| compound | symmetry | case | functional | remark | result |
|---|---|---|---|---|---|
| zinc-blende GaP | F-43m | O on P's site, with the pure elements as reservoirs | HSE06 | not checked against measurements | formation energy with Fermi level in mid gap -0.13 eV; most stable charge with Fermi level in mid gap 1 e; formation energy with Fermi level at valence band top (charge +1) -1.26 eV; formation energy with Fermi level at valence band top (charge 0) 0.14 eV; formation energy with Fermi level at valence band top (charge -1) 1.81 eV |
| Si-substituted Mo(110) with 25% Si in the first atomic layer | - | - | r2SCAN+rVV10 | the added element's arrangement is assumed | work function 4.55 eV |